Calculations on the (110) facet of Ga3As2Sb (Cmc21) (12.1 Å slab) with r2SCAN yield a conduction band minimum below the vacuum level of 3.83 eV.
With HSE06, we obtain for the (100) facet of CrRbI3 (C2/m) (13.6 Å slab) (remark: doubtful: the cell's symmetry or starting geometry may have kept it from a lower structure) a conduction band minimum below the vacuum level of 3.24 eV.